Task: estimate the HSE06 result for HfVSi (P4/nmm, no. 129).
Answer: theoretical band gap 0.00 eV